W–O bond cleavage in WO₂(OH)-OWO₂OH (a cluster model of WO₃) by Cl⁻ in aqueous solution, 1 M etchant, 3 more waters treated explicitly, bond from the metal to the incoming group forms first; ωB97M-V/C-PCM//B3LYP-D4 (remark: this method missed its lab check; rough, as its top isn't a saddle; the metal has fewer neighbors than in many solids, so may react far more easily than its film; the metal may hold too few waters; ωB97M-V's barriers on metals are below measured ones; forms with a further bridge, which can be much lower, were left out); Gibbs energy barrier at 25 °C (largest rise from the reactants or any minimum reached first): 56.4 kJ/mol; log10 of the Eyring rate per bond in s⁻¹ (25 °C, 1 mol/L of etchant): 2.9
aqueous oxidation of the Si-Si bond of SiH2-SiH2 in the ring SiH2(SiH2)5 (a cluster model of amorphous silicon) by H2O2, +3 explicit H₂O, c(etchant) = 1 mol/L, stepwise oxidation, alternative to the most favorable path found; LC-ωPBE-D3(BJ)/SMD//B3LYP-D4 (remark: this method missed its lab check); Gibbs energy barrier at 25 °C (largest rise from the reactants or any minimum reached first): 152.8 kJ/mol
Hf-N scission by H₃PO₄ at an oxidized Hf nitride surface (aqueous, cluster model HfF₃-NHHf(OH)₃), 1 M etchant, 3 more waters treated explicitly, bond from the metal to the incoming group forms first; PBE0-D3(BJ)/SMD//B3LYP-D4 (remark: this method missed its lab check; the metal has fewer neighbors than in many solids, so may react far more easily than its film; the metal may hold too few waters; ωB97M-V's barriers on metals are below measured ones; forms with a further bridge, which can be much lower, were left out); Gibbs energy barrier at 25 °C (largest rise from the reactants or any minimum reached first): 63.9 kJ/mol; log10 of the Eyring rate per bond in s⁻¹ (25 °C, 1 mol/L of etchant): 1.6
Si-C bond cleavage of the SiF₃-CH₂F cluster by the OH⁻ anion in aqueous solution (pristine or plasma-exposed low-k film model), 3 extra explicit H2O, [etchant] = 1 M, associative pathway; DLPNO-CCSD(T)/CBS//B3LYP-D4 plus ωB97M-V/SMD solvation (remark: this method missed its lab check); Gibbs energy barrier at 25 °C (largest rise from the reactants or any minimum reached first): 145.6 kJ/mol; log10 of the Eyring rate per bond in s⁻¹ (25 °C, 1 mol/L of etchant): -12.7
Si–O bond scission in Si(CH₃)(OH)₂-OSiH₃, a molecular model of low-k organosilicate glass, via acidic hydrolysis with H₃O⁺ in water, 1 M etchant, no further explicit water, associative path; ωB97M-V/C-PCM//B3LYP-D4 (remark: this method missed its lab check; with so few waters the barrier may be far off); Gibbs energy barrier at 25 °C (largest rise from the reactants or any minimum reached first): 55.3 kJ/mol; log10 of the Eyring rate per bond in s⁻¹ (25 °C, 1 mol/L of etchant): 3.1
aqueous oxidation of the Si-H bond of Si-H on the dimer of a nine-atom cage cut from Si(100) and capped with H (a cluster model of silicon) by H2O2 with F⁻, stepwise oxidation mechanism, with 3 additional explicit waters, etchant as a preformed complex at 1 M; ωB97M-V/SMD//B3LYP-D4 (remark: this method missed its lab check); Gibbs energy barrier at 25 °C (largest rise from the reactants or any minimum reached first): 130.8 kJ/mol; log10 of the Eyring rate per bond in s⁻¹ (25 °C, 1 mol/L of preassociated etchant): -10.1
oxidation of SiH₂(OH)-GeH₃ (cluster model of SiGe) at the Si-Ge bond by CH₃CO₃H in the presence of HF in water, 3 additional explicit waters, 1 M preassociated etchant, alternative (not the lowest) path, multistep oxidation; PBE0-D3(BJ)/SMD//B3LYP-D4 (remark: this method missed its lab check; ωB97M-V's barriers for Ge and SiGe are far above those from measured etch rates); Gibbs energy barrier at 25 °C (largest rise from the reactants or any minimum reached first): 80.3 kJ/mol
OH⁻-mediated Si–Ge bond scission in the SiGe model cluster Si(OH)F₂-GeH₃ in water, 3 extra explicit H2O, [etchant] = 1 M, associative pathway; ωB97M-V/SMD//B3LYP-D4 (remark: this method missed its lab check; ωB97M-V's barriers for Ge and SiGe are far above those from measured etch rates); Gibbs energy barrier at 25 °C (largest rise from the reactants or any minimum reached first): 49.5 kJ/mol; log10 of the Eyring rate per bond in s⁻¹ (25 °C, 1 mol/L of etchant): 4.1; log10 of the second-order Eyring rate constant per bond in L mol⁻¹ s⁻¹ (25 °C, dilute limit): 9.8
Si-Si bond scission of SiF₃-SiF₃ by water in aqueous solution (silicon cluster model), pure water, 3 explicit water molecules added, via the associative pathway; LC-ωPBE-D3(BJ)/SMD//B3LYP-D4 (remark: this method missed its lab check); Gibbs energy barrier at 25 °C (largest rise from the reactants or any minimum reached first): 71.1 kJ/mol; log10 of the Eyring rate per bond in s⁻¹ (25 °C, in pure water): 0.3
the aqueous cleavage of the Ge-Ge bond of GeH(GeH3)2-GeH3 (a cluster model of germanium) by F⁻ with NH4⁺, 3 further explicit waters, etchant at 1 mol/L, its parts already together, direct path with no adduct; ωB97M-V/C-PCM//B3LYP-D4 (remark: this method missed its lab check; ωB97M-V's barriers for Ge and SiGe are far above those from measured etch rates); Gibbs energy barrier at 25 °C (largest rise from the reactants or any minimum reached first): 154.4 kJ/mol; log10 of the Eyring rate per bond in s⁻¹ (25 °C, 1 mol/L of preassociated etchant): -14.3
H₂O₂/HCl-mediated oxidation of the Ge-Ge bond of Ge(GeH₃)₂(OH)-GeH₃ (cluster model for Ge) in water, 3 additional explicit water molecules, 1 M preassociated etchant, single-step oxidation; r²SCAN-D4/SMD//B3LYP-D4 (remark: this method missed its lab check; another saddle is lower in this method; ωB97M-V's barriers for Ge and SiGe are far above those from measured etch rates); Gibbs energy barrier at 25 °C (largest rise from the reactants or any minimum reached first): 115.8 kJ/mol; log10 of the Eyring rate per bond in s⁻¹ (25 °C, 1 mol/L of preassociated etchant): -7.5
the aqueous oxidation of the Ge-H bond of Ge(SiH3)3-H (a cluster model of SiGe) by H2O2 with NH3, 3 further explicit waters, etchant at 1 mol/L, its parts already together, one-step oxidation; r²SCAN-D4/SMD//B3LYP-D4 (remark: this method missed its lab check; B3LYP-D4 and ωB97M-V disagree, so the saddle may be misplaced; ωB97M-V's barriers for Ge and SiGe are far above those from measured etch rates); Gibbs energy barrier at 25 °C (largest rise from the reactants or any minimum reached first): 88.1 kJ/mol; log10 of the Eyring rate per bond in s⁻¹ (25 °C, 1 mol/L of preassociated etchant): -2.6
the aqueous cleavage of the Si-Cl bond of Si(SiH3)3-Cl (a cluster model of silicon after a halogen's etch) by OH⁻, 1 further explicit water, etchant at 1 mol/L, direct path with no adduct; DLPNO-CCSD(T)/CBS//B3LYP-D4 plus ωB97M-V/SMD solvation (remark: this method missed its lab check; rough, as its top isn't a saddle; with so few waters the barrier may be far off); Gibbs energy barrier at 25 °C (largest rise from the reactants or any minimum reached first): 32.9 kJ/mol; log10 of the Eyring rate per bond in s⁻¹ (25 °C, 1 mol/L of etchant): 7.0
reaction of H₂SO₅ with SiH₂-Si in aqueous solution (Si-Si bond oxidation, (100)-like edge of a Si10 cage cluster capped with H), 3 additional explicit water molecules, 1 M preassociated etchant, single-step oxidation; r²SCAN-D4/SMD//B3LYP-D4 (remark: this method missed its lab check; another saddle is lower in this method); Gibbs energy barrier at 25 °C (largest rise from the reactants or any minimum reached first): 97.9 kJ/mol; log10 of the Eyring rate per bond in s⁻¹ (25 °C, 1 mol/L of preassociated etchant): -4.4
aqueous cleavage of the Si-N bond of Si(SiH3)3-NHSiH3 (a cluster model of silicon-rich nitride) by F⁻, 3 extra explicit H2O, [etchant] = 1 M, associative pathway; r²SCAN-D4/SMD//B3LYP-D4 (remark: this method missed its lab check; the vibrations don't confirm a saddle; ωB97M-V's Si-N barriers are far below those from measured etch rates); Gibbs energy barrier at 25 °C (largest rise from the reactants or any minimum reached first): 72.8 kJ/mol; log10 of the Eyring rate per bond in s⁻¹ (25 °C, 1 mol/L of etchant): 0.0
the aqueous cleavage of the Ge-H bond of GeH2(SiH3)-H (a cluster model of SiGe) by acid hydrolysis with H3O⁺, 3 further explicit waters, etchant at 1 mol/L, direct path with no adduct; DLPNO-CCSD(T)/CBS//B3LYP-D4 plus ωB97M-V/SMD solvation (remark: this method missed its lab check; ωB97M-V's barriers for Ge and SiGe are far above those from measured etch rates); Gibbs energy barrier at 25 °C (largest rise from the reactants or any minimum reached first): 157.5 kJ/mol; log10 of the Eyring rate per bond in s⁻¹ (25 °C, 1 mol/L of etchant): -14.8
the aqueous cleavage of the Si-O bond of SiH2(SiH3)-OH (a cluster model of silicon) by water, 3 further explicit waters, in pure water, an alternative to the lowest path found, direct path with no adduct; PBE0-D3(BJ)/SMD//B3LYP-D4 (remark: this method missed its lab check); Gibbs energy barrier at 25 °C (largest rise from the reactants or any minimum reached first): 85.1 kJ/mol
hydrolysis of SiF₃–OSi(OH)₂F (a cluster mimicking SiO₂) at the Si–O bond promoted by H₃PO₄(aq), 3 extra explicit H2O, [etchant] = 1 M, associative pathway; LC-ωPBE-D3(BJ)/SMD//B3LYP-D4 (remark: this method missed its lab check; rough, as its top isn't a saddle); Gibbs energy barrier at 25 °C (largest rise from the reactants or any minimum reached first, even off the path): 41.4 kJ/mol; log10 of the Eyring rate per bond in s⁻¹ (25 °C, 1 mol/L of etchant): 5.5
OH⁻-induced Si-O bond cleavage of the Si(CF₃)(OH)₂-OSiH₃ cluster (low-k film or silane monolayer model) in aqueous solution, 3 extra explicit H2O, [etchant] = 1 M, associative pathway; ωB97M-V/SMD//B3LYP-D4 (remark: this method missed its lab check); Gibbs energy barrier at 25 °C (largest rise from the reactants or any minimum reached first): 48.1 kJ/mol; log10 of the Eyring rate per bond in s⁻¹ (25 °C, 1 mol/L of etchant): 4.4
aqueous cleavage of the Si-H bond of Si(OH)-H on an edge of a ten-atom cage cut from silicon and capped with H, as on a (100) face (a cluster model of silicon) by water (helped by NH3), 3 extra explicit H2O, [etchant] = 1 M, associative pathway; PBE0-D3(BJ)/SMD//B3LYP-D4 (remark: this method missed its lab check; rough, as its top isn't a saddle); Gibbs energy barrier at 25 °C (largest rise from the reactants or any minimum reached first): 71.3 kJ/mol; log10 of the Eyring rate per bond in s⁻¹ (25 °C, 1 mol/L of etchant): 0.3
H₃O⁺-assisted hydrolysis of MoO₂(OH)–OMoO₂OH (a cluster mimicking MoO₃) at the Mo–O bond in water, microsolvated with 1 extra H2O, 1 mol·L⁻¹ etchant, hydrolysis mechanism; ωB97M-V/C-PCM//B3LYP-D4 (remark: this method missed its lab check; rough, as its top isn't a saddle; the metal has fewer neighbors than in many solids, so may react far more easily than its film; the metal may hold too few waters; with so few waters the barrier may be far off; ωB97M-V's barriers on metals are below measured ones; forms with a further bridge, which can be much lower, were left out); Gibbs energy barrier at 25 °C (largest rise from the reactants or any minimum reached first): 72.1 kJ/mol; log10 of the Eyring rate per bond in s⁻¹ (25 °C, 1 mol/L of etchant): 0.2
Si–N bond cleavage in Si(NHSiH₃)(NH₂)₂-NHSiH₃ (a silicon nitride cluster model) by OH⁻ with N(CH₃)₄⁺ in aqueous solution, 3 extra explicit H2O, [preassociated etchant] = 1 M, associative alternative to the lowest-energy path found; r²SCAN-D4/SMD//B3LYP-D4 (remark: this method missed its lab check; ωB97M-V's Si-N barriers are far below those from measured etch rates); Gibbs energy barrier at 25 °C (largest rise from the reactants or any minimum reached first): 49.5 kJ/mol
OH⁻ attack on the Si-C bond of Si(OH)-CH₂ at one corner of cage Si₄(CH₂)₆, the remaining corners capped with H, in water (cluster model of SiC), 3 extra explicit H2O, [etchant] = 1 M, associative pathway; ωB97M-V/SMD//B3LYP-D4 (remark: this method missed its lab check); Gibbs energy barrier at 25 °C (largest rise from the reactants or any minimum reached first): 125.5 kJ/mol; log10 of the Eyring rate per bond in s⁻¹ (25 °C, 1 mol/L of etchant): -9.2; log10 of the second-order Eyring rate constant per bond in L mol⁻¹ s⁻¹ (25 °C, dilute limit): -9.2
the aqueous cleavage of the Zr-N bond of ZrF3-NHZr(OH)3 (a cluster model of the oxidised surface of a nitride of Zr) by HF with H3O⁺, 3 further explicit waters, etchant at 1 mol/L, its parts already together, a path on which the metal first binds the new group; PBE0-D3(BJ)/SMD//B3LYP-D4 (remark: this method missed its lab check; the metal has fewer neighbors than in many solids, so may react far more easily than its film; the metal may hold too few waters; ωB97M-V's barriers on metals are below measured ones; forms with a further bridge, which can be much lower, were left out); Gibbs energy barrier at 25 °C (largest rise from the reactants or any minimum reached first): 53.6 kJ/mol; log10 of the Eyring rate per bond in s⁻¹ (25 °C, 1 mol/L of preassociated etchant): 3.4